Calculations on NiRuCuGe in F-43m, cubic with r2SCAN yield a Ni 3d orbital occupancy per atom of 8.9, an occupied Ni 3d band centre relative to EF of -1.92 eV, a Ru 4d orbital occupancy per atom of 7.7, an occupied Ru 4d band centre relative to EF of -2.59 eV, a Cu 3d orbital occupancy per atom of 9.7 and an occupied Cu 3d band centre relative to EF of -3.00 eV.